| compound | system | method | remark | result |
|---|---|---|---|---|
| clean β-Si3N4(0001) slab | Cl atom (in Cl4Si2; bonded to Si) of reacted Si2Cl6 (split into Cl4Si2 (on N and Si) and 2 × Cl (on Si)), coverage = 0.67/nm2 | HSE06 ΔSCF on r²SCAN+rVV10 geometries | not checked against measurements; the surface is metastable, as it has a lower form; other products may be lower | core-level Cl 2p3/2 binding-energy shift (relative to Cl bonded to Si in gaseous Si2Cl6) -0.83 eV |
| adsorbate-free Rh(111) | Cl atom (bonded to Mo) of intact adsorbed MoCl5, coverage = 1.01/nm2 | r²SCAN ΔSCF on r²SCAN+rVV10 geometries | not checked against measurements; includes a rearrangement of the slab; a charge-transfer final state, so the main line may lie higher | core-level Cl 2p3/2 binding-energy shift (relative to Cl bonded to H in gaseous HCl, after adding the adsorbate-free surface's work function) -5.01 eV; final-state (screening) part of the Cl 2p3/2 shift (relative to Cl bonded to H in gaseous HCl, after adding the adsorbate-free surface's work function) -4.07 eV |
| adsorbate-free Mo(110) | Cl atom (bonded to W, and to 3 Mo of the surface; one of 2 alike) of intact adsorbed WCl5, coverage = 0.89/nm2 | r²SCAN ΔSCF on r²SCAN+rVV10 geometries | not checked against measurements; at best metastable, as a reacted form is lower | core-level Cl 2p3/2 binding-energy shift (relative to Cl bonded to H in gaseous HCl, after adding the adsorbate-free surface's work function) -3.27 eV; initial-state part of the Cl 2p3/2 shift (relative to Cl bonded to H in gaseous HCl, after adding the adsorbate-free surface's work function) 1.12 eV; final-state (screening) part of the Cl 2p3/2 shift (relative to Cl bonded to H in gaseous HCl, after adding the adsorbate-free surface's work function) -4.39 eV |
| adsorbate-free (100) surface of Si0.5Ge0.5 with p(2×2)-ordered tilted dimers | Cl atom (in Cl3Ti; bonded to Ti) of reacted TiCl4 (split into Cl3Ti (on Ge and Si) and Cl (on Si)), coverage = 0.82/nm2 | r²SCAN ΔSCF on r²SCAN+rVV10 geometries | not checked against measurements; one random arrangement of the alloy; other products may be lower; less sure, as electrons probably drifted into a level that the hole pulls down | core-level Cl 2p3/2 binding-energy shift (relative to Cl bonded to Ti in gaseous TiCl4) -2.51 eV; final-state (screening) part of the Cl 2p3/2 shift (relative to Cl bonded to Ti in gaseous TiCl4) -2.01 eV |
| SiO2(101) (α-cristobalite, OSiMe3: 2.4 nm⁻², OH: 2.4 nm⁻²) | Cl atom (bonded to Mo; one of 3 alike) of intact adsorbed MoCl5, coverage = 0.61/nm2 | PBEsol ΔSCF on r²SCAN+rVV10 geometries | not checked against measurements; one of several forms of this termination; less sure, as electrons probably drifted into a level that the hole pulls down | core-level Cl 2p3/2 binding-energy shift (relative to Cl bonded to H in gaseous HCl) -3.15 eV |
| fluorinated bixbyite Y2O3(111) slab with 3.1 bridge-site F atoms per nm² of surface | Cl atom (bonded to 3 Y of the surface) of reacted MoO2Cl2 (split into ClMoO2 (on O and Y) and Cl (on Y)), coverage = 0.52/nm2 | PBEsol ΔSCF on r²SCAN+rVV10 geometries | not checked against measurements; other products may be lower | core-level Cl 2p3/2 binding-energy shift (relative to Cl bonded to Mo in gaseous MoO2Cl2) -3.45 eV |
| adsorbate-free Al(111) | Cl atom (bonded to Ta, and to Al of the surface; Cl-Ta 2.46 Å, Cl-surface Al 2.59 Å) of intact adsorbed TaCl5, coverage = 0.91/nm2 | r²SCAN ΔSCF on r²SCAN+rVV10 geometries | not checked against measurements | core-level Cl 2p3/2 binding-energy shift (relative to Cl bonded to Ta in gaseous TaCl5, a mean over 5 such atoms, after adding the adsorbate-free surface's work function) -3.53 eV; initial-state part of the Cl 2p3/2 shift (relative to Cl bonded to Ta in gaseous TaCl5, a mean over 5 such atoms, after adding the adsorbate-free surface's work function) -1.06 eV; final-state (screening) part of the Cl 2p3/2 shift (relative to Cl bonded to Ta in gaseous TaCl5, a mean over 5 such atoms, after adding the adsorbate-free surface's work function) -2.47 eV |
| pristine NiSi(010) in the Pnma setting with b as the smallest lattice parameter | Cl atom (bonded to Si) of intact adsorbed SiCl2, coverage = 0.89/nm2 | RPBE ΔSCF on r²SCAN+rVV10 geometries | not checked against measurements; the thin slab distorts; the surface is metastable, as it has a lower form; at best metastable, as a reacted form is lower | core-level Cl 2p3/2 binding-energy shift (relative to Cl bonded to Si in gaseous SiCl2, after adding the adsorbate-free surface's work function) -2.37 eV |
| surface-hydroxylated bixbyite-structured In2O3(111) bearing 3.4 bridge-bonded OH per nm² | Cl atom (in Cl5Si2; bonded to Si; accepting an H bond from O) of the adsorbed product of the step O-H* + Si2Cl6 → O-Si(SiCl3)Cl2* + HCl (SiCl3 = trichlorosilyl), coverage = 0.56/nm2 | HSE06 ΔSCF on r²SCAN+rVV10 geometries | not checked against measurements; the product may have lower forms | core-level Cl 2p3/2 binding-energy shift (relative to Cl bonded to Si in gaseous Si2Cl6) -3.88 eV |
| α-Al2O3 with a hydroxylated (0001) facet carrying terminal OH at 5.1 nm⁻² and bridged OH at 5.1 nm⁻² | Cl atom (bonded to Al of the surface) of reacted BCl3 (split into BCl2 (on O) and Cl (on Al)), coverage = 0.73/nm2 | r²SCAN ΔSCF on r²SCAN+rVV10 geometries | not checked against measurements; other products may be lower | core-level Cl 2p3/2 binding-energy shift (relative to Cl bonded to B in gaseous BCl3) -2.37 eV; initial-state part of the Cl 2p3/2 shift (relative to Cl bonded to B in gaseous BCl3) -1.39 eV; final-state (screening) part of the Cl 2p3/2 shift (relative to Cl bonded to B in gaseous BCl3) -0.98 eV |
| AlN (10-10) face with all top aluminum sites singly occupied by NH2 and all top nitrogen sites singly occupied by hydrogen | Cl atom (bonded to Ti; one of 4 alike) of intact adsorbed TiCl4, coverage = 1.08/nm2 | HSE06 ΔSCF on r²SCAN+rVV10 geometries | not checked against measurements | core-level Cl 2p3/2 binding-energy shift (relative to Cl bonded to Ti in gaseous TiCl4) -3.66 eV |
| amorphous InGaZnO4 with 6.9 OH per nm² | Cl atom (bonded to Ta; Cl-Ta 2.35 Å) of intact adsorbed TaCl5, coverage 0.86 per nm² | PBEsol ΔSCF on r²SCAN+rVV10 geometries | not checked against measurements; one small patch, and a learned potential made the glass; the surface is metastable, as it has a lower form; at best metastable, as a reacted form is lower; a bond of the surface opens | core-level Cl 2p3/2 binding-energy shift (relative to Cl bonded to Ta in gaseous TaCl5, a mean over 5 such atoms) -2.96 eV |
| adsorbate-free W(110) | Cl atom (bonded to 3 W of the surface; one of 3 alike) of the adsorbed product of the step TiCl2* → TiCl* + Cl* (earlier: TiCl4 dissociates at its bond to Cl, then the fragment gives Cl to the face), coverage = 0.88/nm2 | RPBE ΔSCF on r²SCAN+rVV10 geometries | not checked against measurements; the product may have lower forms | core-level Cl 2p3/2 binding-energy shift (relative to Cl bonded to Ti in gaseous TiCl4, after adding the adsorbate-free surface's work function) -1.61 eV |
| GaN(0001) surface with 3/4 of the topmost Ga atoms terminated by OH and the remaining 1/4 by H2O | Cl atom (bonded to Ga of the surface; accepting an H bond from O) of reacted SiMe3Cl (split into C3H10OSi (with OH from the slab, with no bond to the surface) and Cl (on Ga)), coverage = 0.95/nm2 | r²SCAN ΔSCF on r²SCAN+rVV10 geometries | not checked against measurements; the slab has an unscreened polarization field; the surface is metastable, as it has a lower form; other products may be lower | core-level Cl 2p3/2 binding-energy shift (relative to Cl bonded to Si in gaseous SiMe3Cl) -1.80 eV; initial-state part of the Cl 2p3/2 shift (relative to Cl bonded to Si in gaseous SiMe3Cl) -0.07 eV; final-state (screening) part of the Cl 2p3/2 shift (relative to Cl bonded to Si in gaseous SiMe3Cl) -1.73 eV |
| NH2-, OH- and NH-terminated amorphous Si2N2O (1.7, 3.4 and 3.4 per nm², respectively) | Cl atom (bonded to Al; accepting 2 H bonds from O) of intact adsorbed AlMe2Cl, coverage = 0.85/nm2 | PBEsol ΔSCF on r²SCAN+rVV10 geometries | not checked against measurements; one small patch, and a learned potential made the glass; the surface is metastable, as it has a lower form | core-level Cl 2p3/2 binding-energy shift (relative to Cl bonded to Al in gaseous AlMe2Cl) -1.41 eV |
| Si(110) slab with every first-layer Si singly terminated by H | Cl atom (bonded to Si of the surface; one of 2 alike) of reacted Cl2 (split into 2 × Cl (on Si)), coverage = 0.80/nm2 | PBEsol ΔSCF on r²SCAN+rVV10 geometries | not checked against measurements; other products may be lower | core-level Cl 2p3/2 binding-energy shift (relative to Cl bonded to Cl in gaseous Cl2) -3.99 eV |
| p(2×2) asymmetric-dimer reconstruction of clean Ge(100) | Cl atom (bonded to Ge of the surface) of the adsorbed product of the step AlCl3 → AlCl2* + Cl*, coverage = 0.78/nm2 | HSE06 ΔSCF on r²SCAN+rVV10 geometries | not checked against measurements; the product may have lower forms | core-level Cl 2p3/2 binding-energy shift (relative to Cl bonded to Al in gaseous AlCl3) -3.44 eV |
| fluorinated wurtzite ZnO(10-10) with 11.9 F per nm² | Cl atom (bonded to 2 Zn of the surface) of reacted SiCl4 (split into Cl3Si (on O) and Cl (on Zn)), coverage = 0.75/nm2 | r²SCAN ΔSCF on r²SCAN+rVV10 geometries | not checked against measurements; the surface is metastable, as it has a lower form; other products may be lower | core-level Cl 2p3/2 binding-energy shift (relative to Cl bonded to Si in gaseous SiCl4) -1.11 eV; initial-state part of the Cl 2p3/2 shift (relative to Cl bonded to Si in gaseous SiCl4) 0.46 eV; final-state (screening) part of the Cl 2p3/2 shift (relative to Cl bonded to Si in gaseous SiCl4) -1.57 eV |
| bare monoclinic HfO2(-111) | Cl atom (in Cl3Si; bonded to Si, and to Hf of the surface) of the adsorbed product of the step SiCl4 → SiCl3* + Cl*, coverage 0.76 per nm² | r²SCAN ΔSCF on r²SCAN+rVV10 geometries | not checked against measurements; the product may have lower forms | core-level Cl 2p3/2 binding-energy shift (relative to Cl bonded to Si in gaseous SiCl4) -1.09 eV; initial-state part of the Cl 2p3/2 shift (relative to Cl bonded to Si in gaseous SiCl4) 0.20 eV; final-state (screening) part of the Cl 2p3/2 shift (relative to Cl bonded to Si in gaseous SiCl4) -1.29 eV |
| bare θ-TaN(0001), ending in Ta | Cl atom (bonded to 3 Ta of the surface; one of 2 alike) of reacted HfCl4 (split into Cl2Hf (on Ta) and 2 × Cl (on Ta)), coverage = 1.12/nm2 | r²SCAN ΔSCF on r²SCAN+rVV10 geometries | not checked against measurements; the surface is metastable, as it has a lower form; other products may be lower | core-level Cl 2p3/2 binding-energy shift (relative to Cl bonded to Hf in gaseous HfCl4, after adding the adsorbate-free surface's work function) -0.74 eV; initial-state part of the Cl 2p3/2 shift (relative to Cl bonded to Hf in gaseous HfCl4, after adding the adsorbate-free surface's work function) 2.15 eV; final-state (screening) part of the Cl 2p3/2 shift (relative to Cl bonded to Hf in gaseous HfCl4, after adding the adsorbate-free surface's work function) -2.89 eV |
| hydroxylated (-111) surface of monoclinic ZrO2 with 4.5 bridging OH groups per nm² | Cl atom (bonded to Al, and to Zr of the surface; accepting an H bond from O) of intact adsorbed AlCl3, coverage = 0.75/nm2 | HSE06 ΔSCF on r²SCAN+rVV10 geometries | not checked against measurements; a bond of the surface opens | core-level Cl 2p3/2 binding-energy shift (relative to Cl bonded to Al in gaseous AlCl3) -2.56 eV |
| Ir(111)-(2×2)-O (θ = 1/4, fcc sites) | Cl atom (bonded to Si, and to Ir of the surface) of intact adsorbed SiMeCl3, coverage = 0.98/nm2 | PBEsol ΔSCF on r²SCAN+rVV10 geometries | not checked against measurements; at best metastable, as a reacted form is lower | core-level Cl 2p3/2 binding-energy shift (relative to Cl bonded to Si in gaseous SiMeCl3, after adding the adsorbate-free surface's work function) -1.02 eV |
| adsorbate-free Ti(0001) | Cl atom (in Cl4Mo; bonded to Mo, and to 3 Ti of the surface; one of 3 alike) of the adsorbed product of the step MoCl5 → MoCl4* + Cl*, coverage = 0.84/nm2 | RPBE ΔSCF on r²SCAN+rVV10 geometries | not checked against measurements; the product may have lower forms | core-level Cl 2p3/2 binding-energy shift (relative to Cl bonded to H in gaseous HCl, after adding the adsorbate-free surface's work function) -3.07 eV |
| bare NiAl(110) | Cl atom (bonded to W, and to Al of the surface; Cl-W 2.72 Å, Cl-surface Al 2.27 Å) of intact adsorbed WOCl4, coverage 1.08 per nm² | r²SCAN ΔSCF on r²SCAN+rVV10 geometries | not checked against measurements; partly dissociated, with a bond stretched by over 18% | core-level Cl 2p3/2 binding-energy shift (relative to Cl bonded to W in gaseous WOCl4, after adding the adsorbate-free surface's work function) -2.83 eV; initial-state part of the Cl 2p3/2 shift (relative to Cl bonded to W in gaseous WOCl4, after adding the adsorbate-free surface's work function) -0.64 eV; final-state (screening) part of the Cl 2p3/2 shift (relative to Cl bonded to W in gaseous WOCl4, after adding the adsorbate-free surface's work function) -2.19 eV |
| adsorbate-free Pd(111) | Cl atom (in Cl2Si; bonded to Si; one of 2 alike) of reacted SiH2Cl2 (split into Cl2Si (on Pd) and 2 × H (on Pd)), coverage = 0.95/nm2 | RPBE ΔSCF on r²SCAN+rVV10 geometries | not checked against measurements; other products may be lower | core-level Cl 2p3/2 binding-energy shift (relative to Cl bonded to Si in gaseous SiH2Cl2, after adding the adsorbate-free surface's work function) -2.64 eV |
| bare In0.5Ga0.5As(110) | Cl atom (bonded to Hf; one of 2 alike) of intact adsorbed HfCl4, coverage 0.69 per nm² | r²SCAN ΔSCF on r²SCAN+rVV10 geometries | not checked against measurements; the alloy is an ordered stand-in | core-level Cl 2p3/2 binding-energy shift (relative to Cl bonded to Hf in gaseous HfCl4) -2.53 eV; initial-state part of the Cl 2p3/2 shift (relative to Cl bonded to Hf in gaseous HfCl4) -0.72 eV; final-state (screening) part of the Cl 2p3/2 shift (relative to Cl bonded to Hf in gaseous HfCl4) -1.81 eV |